MACE-MPA-0 (machine-learned potential) run on rhombohedral K5AuP2 (space group R-3m, rhombohedral) finished: lowest optical phonon at the zone centre (negative if imaginary) = 48.80 cm⁻¹
DFT-PBEsol run on Ti4AuTl3 (space group P4/mmm) finished: lowest optical phonon at the zone centre (negative if imaginary) = 47.09 cm⁻¹
MACE-MPA-0 (machine-learned potential) run on trigonal Li2SnSTe2 (space group P3m1, trigonal) finished: lowest optical phonon at the zone centre (negative if imaginary) = 32.61 cm⁻¹
PET-OMat-S (machine-learned potential) run on YIrAl (space group P-62m) finished: lowest optical phonon at the zone centre (negative if imaginary) = 77.47 cm⁻¹